1. SiH4 adsorbed on Mo(110) precovered with 1.7 (CH3)3CN per nm², 1.75 nm² cell: rev-vdW-DF2 (remark: an adsorbed state may be short-lived; it may split as it lands) shortest bond from adsorbate Si to surface Mo 2.51 Å, shortest bond from adsorbate H to surface Mo 1.82 Å, longest Si-H bond length within the adsorbate 1.76 Å